Computed values

The (110) surface of tetragonal TiPd (P4/mmm) (film thickness 3.9 Å) was studied in HSE, where its calculated band gap Eg equals 0.00 eV.